DFT results

We ran r2SCAN on tetragonal Zn4AuCa5 [P4/mmm] and found that its PDOS(EF) of calcium 3d orbitals per eV per atom of Ca is 0.63, its PDOS(EF) of gold 5d orbitals per eV per atom of Au is 0.044 and its PDOS(EF) of zinc 3d orbitals per eV per atom of Zn is 0.005. We ran r2SCAN on orthorhombic V4HfB2 [Cmmm] and found that its PDOS(EF) of hafnium 5d orbitals per eV per atom of Hf is 0.24, its PDOS(EF) of vanadium 3d orbitals per eV per atom of V is 0.71 and its PDOS(EF) of boron 2p orbitals per eV per atom of B is 0.078. When orthorhombic GaZn2AuLa [Imm2] is calculated with r2SCAN, the PDOS(EF) of lanthanum 5d orbitals per eV per atom of La is 1.26, the PDOS(EF) of lanthanum 4f orbitals per eV per atom of La is 0.095, the PDOS(EF) of gold 5d orbitals per eV per atom of Au is 0.10, the PDOS(EF) of zinc 3d orbitals per eV per atom of Zn is 0.014, the PDOS(EF) of gallium 4s orbitals per eV per atom of Ga is 0.051 and the PDOS(EF) of gallium 4p orbitals per eV per atom of Ga is 0.57. When monoclinic MnBi3Se6 [P21/m] is calculated with r2SCAN+rVV10, the PDOS(EF) of bismuth 6s orbitals per eV per atom of Bi is 0.035, the PDOS(EF) of bismuth 6p orbitals per eV per atom of Bi is 0.076, the PDOS(EF) of manganese 3d orbitals per eV per atom of Mn is 0.58 and the PDOS(EF) of selenium 4p orbitals per eV per atom of Se is 0.37.